Calculated properties

| Crystal | Space group | System | Method | Remark | Calculated band gap [eV] | experiment |
|---|---|---|---|---|---|---|
| As2Se3 | P-3m1 | - | PBEsol+D3(BJ) | - | 0.42 | As2Se3 (amorphous): optical gap 1.76 eV (Tauc plot) |
| AlCrHfRu | F-43m, #216 | (110) face, 11.0 Å film | HSE06 | - | 0.00 | - |
| Au<sub>4</sub>In<sub>2</sub>Sb | R-3m, #166 | (11-20) face, 9.0 Å film | HSE06 | - | 0.00 | - |
| Ge<sub>2</sub>HfO<sub>8</sub>Sn | Imm2, #44 | (010) face, 9.9 Å film | HSE06 | - | 3.51 | - |
| KLaMnO<sub>5</sub>Y | Imm2, #44 | - | HISS | doubtful | 1.98 | - |
| AlBiTe<sub>3</sub> | P2<sub>1</sub>/m, #11 | (010) face, 16.6 Å film | PBEsol | - | 0.95 | - |
| HfTiZnGa | I-4m2 | (100) surface, 6.2 Å film | LDA | - | 0.00 | - |
| AgPS<sub>4</sub>Zn | I-4, #82 | - | sX-LDA | - | 3.19 | AgPS4Zn (phase not stated): band gap 2.76 eV |
| BaGaPd<sub>2</sub> | R-3m, #166 | (11-20) face, 4.4 Å film | HSE06 | - | 0.00 | - |
| Hf<sub>2</sub>S<sub>5</sub>Se<sub>2</sub>Ta<sub>2</sub>Te | Cm, #8 | - | HSE06 | - | 0.00 | - |
| orthorhombic Np | - | (001) face, 5.9 Å film | HSE06 | - | 0.00 | bulk Np (Pnma): band gap 0 eV (a metal, no gap) |
| Ag<sub>2</sub>RhZn<sub>5</sub> | I4/mmm, #139 | - | PBEsol | - | 0.00 | - |
| Cu<sub>3</sub>Ge<sub>2</sub>Sc<sub>3</sub>Si | P-62m, #189 | (10-10) face, 11.1 Å film | LDA | - | 0.00 | - |
| HfSi<sub>2</sub>Ta<sub>2</sub>Zr | - | (100) film, about 8 Å thick, with Ti for the outermost Ta | HSE06 | - | 0.00 | - |
| Ir<sub>5</sub>MgW<sub>4</sub> | P4/mmm, #123 | (110) face, 5.9 Å film | HISS | - | 0.00 | - |
| Ba2CdAsBi | Cmc21 | (110) surface, 9.1 Å film | HISS | - | 1.07 | - |